When the (0001) facet of Sr2Pt3O8 (R-3m, rhombohedral) (Sr-terminated, with 3 O beneath, from the bulk band edges) is calculated with r2SCAN, the EA is 1.09 eV.
When Si on Al's site next to a vacancy of N in wurtzite AlN (P63mc) is calculated with r2SCAN, the complex binding energy (Si_Al^+ + V_N^+ → (Si_Al-V_N)^2+, energy cost of separating the pair) is -0.86 eV, the complex binding energy (Si_Al^+ + V_N^0 → (Si_Al-V_N)^+, energy cost of separating the pair) is 0.23 eV, the complex binding energy (Si_Al^+ + V_N^- → (Si_Al-V_N)^0, energy cost of separating the pair) is 1.28 eV, the complex binding energy (Si_Al^+ + V_N^2- → (Si_Al-V_N)^-, energy cost of separating the pair) is 1.82 eV and the complex binding energy (Si_Al^- + V_N^2- → (Si_Al-V_N)^3-, energy cost of separating the pair) is 2.62 eV.
When a Be vacancy in BeTe (beryllium telluride) (F-43m, cubic) (optimal growth conditions for forming the defect) is calculated with r²SCAN with HSE06 band edges (remark: further charges may be stable), the formation energy ΔE_f with the Fermi level at the center of the bandgap is 0.53 eV.
When the (101) surface of LaScSi (I4/mmm) (ending in Si over Sc) is calculated with r2SCAN, the WF is 4.15 eV.
We ran r²SCAN with HSE06 band edges on a native Y interstitial in Y3BiO7 (P-1, triclinic) (equilibrated with the crystal's decomposition phases) (remark: further charges may be stable) and found that its formation energy E_f of the defect with charge +3 for a Fermi level at the top of the valence band is -0.05 eV, its formation energy E_f of the defect with charge +2 for a Fermi level at the top of the valence band is 1.77 eV and its formation energy E_f of the defect with charge +1 for a Fermi level at the top of the valence band is 3.05 eV.
We ran r2SCAN on the (10-1) facet of ordered CuGa0.75Al0.25Se2 (P1, triclinic) (Cu2Ga2Se4-terminated, with Cu2GaAlSe4 beneath, from the bulk band edges) and found that its EA is 4.34 eV.
We ran r²SCAN+rVV10 with HSE06 band edges on a Se vacancy in ordered Hg0.2Cd0.8Se (P3m1, trigonal) (Wyck. 1b, frac. coords. 1/3 2/3 0.17) (remark: further charges may be stable) and found that its transition level ε(2+/0) measured from the VBM is 0.37 eV and its transition level ε(2+/0) measured down from the CBM is 0.57 eV.
We ran HSE06 on interstitial O in cubic La2O3 (Ia-3) and found that its zero-phonon line (ZPL) for electron capture at q = +1 is 4.56 eV, its lattice relaxation energy for electron capture by the +1 charge state is 1.76 eV, its PL peak position for radiative electron capture by the +1 charge state is 2.80 eV and its emission linewidth at 300 K for electron capture by the +1 charge state is 0.93 eV.
When Li replacing Mg in Mg2(BO3)F (Pnma, orthorhombic) (4c site (0.13, 0.25, 0.57)) is calculated with r²SCAN with HSE06 band edges (remark: further charges may be stable), the emission linewidth at 300 K for electron capture by the 0 charge state is 0.89 eV.
When Mn replacing Ba in cubic barium fluoride is calculated with r²SCAN with HSE06 band edges, the emission linewidth at 300 K for electron capture by the +1 charge state is 0.99 eV.
We ran r2SCAN on the (110) facet of Aurivillius-phase strontium bismuth tantalate (Cmc2_1, orthorhombic) (O-terminated, with BiO and TaO beneath) and found that its surface energy σ is 1.15 J/m².
We ran r²SCAN with HSE06 band edges on Li replacing Sr in Sr3ZnPtO6 (R-3c, rhombohedral) (remark: further charges may be stable) and found that its number of unpaired electrons per defect of charge 0 is 1 and its number of unpaired electrons per defect of charge -1 is 0.00.
When an In-on-Y antisite in YSc2In3Se6 (C2/m, monoclinic) (optimal growth conditions for forming the defect) is calculated with r²SCAN+rVV10 with HSE06 band edges (remark: further charges may be stable), the formation energy ΔE_f with the Fermi level at the center of the bandgap is 0.02 eV.
We ran HSE06 on interstitial H in Be(H2PO2)2 (P41212) (remark: further charges may be stable) and found that its transition level ε(+/-) measured from the VBM is 4.32 eV and its transition level ε(+/-) measured down from the CBM is 3.20 eV.
We ran r2SCAN on a substitutionally disordered alloy of Pd0.25Ir0.75F4 (Fdd2, orthorhombic) and found that its volume per atom is 12.8 Å^3/atom.
As measured, HfO2 (phase not stated) has an electron affinity of 2.5 eV. We ran r2SCAN on the (001) facet of monoclinic hafnium oxide (O-terminated, with O and Hf beneath, from the bulk band edges) and found that its EA is 3.06 eV.
We ran HSE06 on Se vacancy in Cd3ZnSe4 (P-43m) and found that its transition level ε(2+/0) measured from the VBM is 1.07 eV and its transition level ε(2+/0) measured down from the CBM is 0.63 eV.
We ran r²SCAN+U on the (10-14) facet of CrWF6 (R-3, rhombohedral) (F-terminated, with F and CrWF2 beneath) and found that its surface energy σ is 0.90 J/m².
We ran r²SCAN+rVV10 on a substitutionally disordered alloy of Cd0.938Cr0.062Se (P6_3mc, hexagonal) and found that its mixing enthalpy is 11.7 meV/atom, its regular solution parameter Ω is 0.400 eV per shared site, its net spin magnetization is 0.12 μB/atom, its mass per unit volume is 5.54 g/cm^3 and its deviation from Vegard's law, (V − V_Vegard)/V_Vegard is -0.1 %.
We ran HSE06 on a S-on-Ga antisite in InGaS3 (Cmc2_1, orthorhombic) and found that its transition level ε(3+/+) measured from the VBM is 0.61 eV, its transition level ε(3+/+) measured down from the CBM is 2.16 eV, its transition level ε(+/0) measured from the VBM is 1.23 eV, its donor ionization energy (+/0) is 1.54 eV, its acceptor ionization energy (0/-) is 1.39 eV and its transition level ε(0/-) measured down from the CBM is 1.38 eV.
We ran HSE06 on the (01-15) facet of Zn2FeAl3O8 (R-3m, rhombohedral) (terminated by a half-occupied layer of Al, with 2 O beneath, from the bulk band edges) and found that its ionisation energy is 7.44 eV.
When a neutral Nb vacancy in Nb2Te3 (C2/m, monoclinic) (4i site at (0.17, 0, 0.38), Nb-rich conditions) is calculated with r²SCAN+rVV10, the unrelaxed formation energy E_f is 1.87 eV and the change in total magnetization is 0.0 μB.
We ran r²SCAN with HSE06 band edges on N replacing Se in ordered ZnSe0.5S0.5 (R3m, rhombohedral) (optimal growth conditions for forming the defect) and found that its formation energy ΔE_f with the Fermi level at the center of the bandgap is 1.46 eV.
When Ca vacancy in SrCa2Se3 (P-3m1) is calculated with r²SCAN+rVV10 with HSE06 band edges, the emission linewidth at 300 K for electron capture by the -1 charge state is 0.36 eV.
We ran HSE06 on N on O's site next to a vacancy of Ga in beta-Ga2O3 (C2/m) (remark: N_O–v_Ga can rearrange into a lower defect; the host may rearrange around v_Ga(-2); v_Ga can rearrange into a lower defect) and found that its complex binding energy (E_F at midgap, energy cost of separating the pair) is 3.50 eV.
We ran r2SCAN on the (001) facet of Sr2InGa2 (C2/m, monoclinic) (Sr-terminated, with In beneath) and found that its WF is 2.65 eV.
We ran r²SCAN with HSE06 band edges on an O vacancy in Na5Nd4Si4O16F (I-4, tetragonal) (8g (0.05, 0.18, 0.22)) (remark: further charges may be stable; 4f levels left out) and found that its transition level ε(2+/0) measured from the VBM is 3.66 eV and its transition level ε(2+/0) measured down from the CBM is 2.67 eV.
We ran r2SCAN on the (110) facet of Ho3GaO6 (Cmc2_1, orthorhombic) (O-terminated, with Ho beneath) and found that its outward shift δz of outer O atoms with respect to mid-slab is -0.20 Å.
When N on O's site in Y2SiO5 (P21/c) (site 4e at 0.29 0.07 0.34) is calculated with r²SCAN with HSE06 band edges, the number of unpaired electrons per defect of charge +3 is 0.00, the number of unpaired electrons per defect of charge +2 is 1, the number of unpaired electrons per defect of charge +1 is 0.00, the number of unpaired electrons per defect of charge 0 is 1 and the number of unpaired electrons per defect of charge -1 is 0.00.
When La interstitial migration in La2MoO6 (P2_1/c, monoclinic) (ion charge: 3, path: the easiest that leads in all three directions) is calculated with r²SCAN on a learned potential's paths, the migration energy for three-dimensional diffusion is 1.62 eV.
We ran r²SCAN+rVV10 on the (110) surface of Ag2HgSnTe4 (I-42m) (ending in Ag2Te2 over HgSnTe2 and, on the other side, ending in HgSnTe2 over Ag2Te2) and found that its mean surface excess energy per unit area is 0.44 J/m² and its azimuthally averaged mean surface stress (tensile > 0) is 0.6 N/m.
We ran r2SCAN on the (100) facet of Ce2IrIn8 (P4/mmm, tetragonal) (terminated by 5 In, with Ce2IrIn3 beneath) and found that its WF is 4.26 eV.